formula; space group; system; functional; remark; result
monoclinic K2YScTe4; P2/m; I incorporated on the Te sublattice (next to 3 K, 1 Sc and 2 Y), 1 in every 16 substituted; r²SCAN; -; substitution energy E_sub 0.41 eV
WMoS3Se; -; In substituting for W in a sheet, 1 in 6; r²SCAN; doubtful; WF 5.67 eV
rhombohedral Bi2LaAlO6; R3; -; WC; doubtful: it includes the strain energy of another functional's geometry; ΔH_f -2.12 eV atom⁻¹
CaPdBi; Pnma; (100) surface, 11.1 Å film; HSE; doubtful: it includes the strain energy of another functional's geometry; surface energy 0.79 J m-2
monoclinic Y2I3; C2/m; neutral vacancy on the I sublattice (site 3 of 3), supercell of 30 atoms, under iodine-rich conditions; rVV10; -; formation energy 3.55 eV
tetragonal LiCu2TaSe4; P-42m; Hf incorporated on the Ta sublattice, 1 in every 4 substituted; r²SCAN; -; "lattice constant a 5.673 Å; c lattice constant 6.280 Å; doped-site bond distance d_avg, averaged over the 4 nearest neighbours 2.499 Å; change in average atomic volume 0.878 %"
rhombohedral Cd5ZnS6; R3; neutral vacancy on the S sublattice (site 1 of 4), pure-element reservoirs, 24-atom supercell; PET-OMat-S (machine-learned potential); -; formation energy 2.54 eV
(100) tetragonal Y4SiSe3 surface; I4/mmm; 8.6 Å slab; MACE-MPA-0 (machine-learned potential); -; surface energy 0.63 J m-2
cubic IrPtCuAl; F-43m; Fe incorporated on the Pt sublattice, 1 in every 8 substituted; GGA-PBEsol; -; substitution energy E_sub 1.37 eV
V4Fe5Ga; P4/mmm; -; r²SCAN; doubtful; ΔH_f -0.05 eV atom⁻¹
(010) monoclinic SrCaO4 surface; C2/m; 4.7 Å slab; GGA-PBEsol; -; surface energy 0.61 J m-2
(11-20) rhombohedral KHS surface; R3m; 4.9 Å slab; GGA-PBEsol; -; surface energy 0.22 J m-2
(0001) hexagonal CuSe2 surface; P6_3/mmc; 9.7 Å slab; HSE; doubtful: it includes the strain energy of another functional's geometry; surface energy 0.91 J m-2
A15 Mo3Si; Pm-3n; -; PBEsol+DMFT; -; "largest screened d-shell local moment in the paramagnetic phase 0.000 μ_B; largest instantaneous d-shell moment m_inst 1.738 μ_B"
Sn2PtS4Se2; -; neutral vacancy on the Se sublattice (next to 1 Pt and 2 Sn) in a sheet, 27 atoms per supercell; HSE12; doubtful; ionization potential 6.60 eV
hexagonal TiNbAlN; P-6m2; -; HSE; -; electronic density of states near the Fermi level (within about 0.2 eV) 0.350 states/eV per atom